Computed values

Task: estimate the LC-ωPBE-D3(BJ)/SMD//B3LYP-D4 result for the breaking of the Si–Cl bond in SiCl(OH)₂-Cl by aqueous HF₂⁻ (microsolvated by 3 extra waters, 1 mol/L etchant, associative route) (remark: this method missed its lab check; the change with temperature is unreliable).
Answer: base-10 logarithm of the per-bond Eyring rate in s⁻¹ at 80 °C and an etchant concentration of 1 mol L⁻¹ 5.3

Task: estimate the LC-ωPBE-D3(BJ)/SMD//B3LYP-D4 result for the aqueous oxidation of the In-As bond of In(OH)2(H2O)-AsH2 (a cluster model of InAs) by H2O2 with H3O⁺ (3 further explicit waters, etchant at 1 mol/L, its parts already together, multistep oxidation) (remark: this method missed its lab check; the change with temperature is unreliable; B3LYP-D4 and ωB97M-V disagree, so the saddle may be misplaced; the metal has fewer neighbors than in many solids, so may react far more easily than its film; the metal may hold too few waters; ωB97M-V's barriers on metals are below measured ones).
Answer: decadic logarithm of the Eyring–Polanyi rate per bond in s⁻¹ at 80 °C with the pre-formed etchant complex at 1 mol dm⁻³ -7.4

Q: What does r2SCAN-D4/SMD//B3LYP-D4 give for the breaking of the Si-O bond in a cluster model of SiO₂, SiF₃-OSi(OH)₃, on reaction with NH₃ in the aqueous phase (microsolvated by 3 extra waters, 1 mol/L etchant, associative route) (remark: this method missed its lab check; the change with temperature is unreliable)?
A: The base-10 logarithm of the per-bond Eyring rate in s⁻¹ at 80 °C and an etchant concentration of 1 mol L⁻¹ is 2.2.

Task: estimate the r2SCAN-D4/SMD//B3LYP-D4 result for the cleavage of the Si–H bond in SiH(SiH₃)₂-H (Si cluster model) by aqueous HF₂⁻ (microsolvated by 6 extra waters, 1 mol/L etchant, associative route) (remark: this method missed its lab check; the change with temperature is unreliable).
Answer: base-10 logarithm of the per-bond Eyring rate in s⁻¹ at 80 °C and an etchant concentration of 1 mol L⁻¹ -1.0

Task: estimate the LC-ωPBE-D3(BJ)/SMD//B3LYP-D4 result for the reaction Si(SiH₃)₂(OH)-SiH₃ + HF₂⁻ (Si-Si cleavage, aqueous, Si cluster model) (microsolvated by 2 extra waters, 1 mol/L etchant, associative route) (remark: this method missed its lab check; the change with temperature is unreliable).
Answer: base-10 logarithm of the per-bond Eyring rate in s⁻¹ at 80 °C and an etchant concentration of 1 mol L⁻¹ -2.6

Task: estimate the r2SCAN-D4/SMD//B3LYP-D4 result for the aqueous cleavage of the Si-O bond of Si(OH)2-O in the ring Si(OH)2O(SiH2O)4 (a cluster model of SiO2) by HF2⁻ (3 further explicit waters, etchant at 1 mol/L, associative path) (remark: this method missed its lab check; the change with temperature is unreliable).
Answer: base-10 logarithm of the per-bond Eyring rate in s⁻¹ at 80 °C and an etchant concentration of 1 mol L⁻¹ 5.8

Q: What does ωB97M-V/C-PCM//B3LYP-D4 give for the aqueous cleavage of the Si-H bond of SiH(SiH3)2-H (a cluster model of silicon) by HF with acetic acid (with 3 extra water molecules treated explicitly, 1 mol L⁻¹ preassembled etchant, via an associative pathway) (remark: this method missed its lab check; the change with temperature is unreliable)?
A: The decadic logarithm of the Eyring–Polanyi rate per bond in s⁻¹ at 80 °C with the pre-formed etchant complex at 1 mol dm⁻³ is -3.8.

Task: estimate the r2SCAN-D4/SMD//B3LYP-D4 result for the aqueous cleavage of the Ga-O bond of Ga(OH)2(H2O)-OGa(OH)2(H2O) (a cluster model of Ga2O3) by water (helped by NH3) (3 further explicit waters, etchant at 1 mol/L, hydrolysis) (remark: this method missed its lab check; the change with temperature is unreliable; the metal has fewer neighbors than in many solids, so may react far more easily than its film; the metal may hold too few waters; ωB97M-V's barriers on metals are below measured ones; forms with a further bridge, which can be much lower, were left out).
Answer: base-10 logarithm of the per-bond Eyring rate in s⁻¹ at 80 °C and an etchant concentration of 1 mol L⁻¹ 8.8